When interstitial H at the Σ9 (221)[1-10] symmetric tilt grain boundary in fluorite CoSi2 (segregant areal density 0.79 nm^-2) is calculated with PBEsol (remark: not checked against measurements), the segregation energy relative to the equivalent site in bulk CoSi2 (negative if bound), most stable site is -0.67 eV.